Calculated properties

nickel monosilicide (NiSi) (Pnma, No. 62) (MnP prototype, b < a < c setting, uniaxial deformation normal to the (001) plane, in-plane lattice fixed) was studied in DFT-r2SCAN (remark: past the first instability in r2SCAN), where its frequency of the softest non-translational phonon mode in a small supercell under 12% tensile strain (negative values denote imaginary modes) equals 1.15 THz and its frequency of the softest non-translational phonon mode in a small supercell under 18% tensile strain (negative values denote imaginary modes) equals -2.09 THz.
tantalum trialuminide (TaAl₃) (I4/mmm, No. 139) (D022, uniaxial [001] tension under a fixed hydrostatic pressure of 4 GPa, all other stress components relaxed, stress and strain taken as increments from the hydrostatic state) was studied in DFT-r2SCAN, where its frequency of the softest non-translational phonon mode in a small supercell under 15% tensile strain (negative values denote imaginary modes) equals 1.19 THz.